Calculated properties

Sc3Br2ClI6 (Cm, monoclinic) by HSE06+D3(BJ) => average electron effective mass 2.81 mₑ
ScHfN2 (R-3m) by GAM => theoretical energy band gap 0.0 eV
TaVNi6 intermetallic (Cmmm, orthorhombic), +2% [100] uniaxial strain by r2SCAN (remark: without LO-TO splitting) => maximum zone-center phonon frequency (no LO-TO splitting) 280 cm-1
Mo3Rh2Co intermetallic (P-6m2, hexagonal), at 2 gigapascals by PET-OMat-S (machine-learned potential) (remark: without LO-TO splitting) => maximum zone-center phonon frequency (no LO-TO splitting) 246 cm-1
SnB2O3Cl2 (P31m) by r2SCAN => theoretical energy band gap 2.8 eV
cesium aluminum telluride (CsAlTe2) (I4/mcm, tetragonal) by PBEsol => hole conductivity effective mass (directional harmonic mean) 0.509 mₑ
anticotunnite dilithium oxide by DD-RSH-CAM => theoretical minimum vertical band gap 9.706 eV
ordered CuGaSe1.5S0.5 (C2, monoclinic) by PET-OMAD-S (machine-learned potential) => E_form -0.5 eV atom⁻¹